r²SCAN+D4 predicts that AlGaInP2As (Cm, #8) (remark: doubtful: it includes the strain energy of another functional's geometry) has an enthalpy of mixing ΔH_mix from the Cm end members Ga2AlP2As and In2AlP2As of 10.15 meV per atom.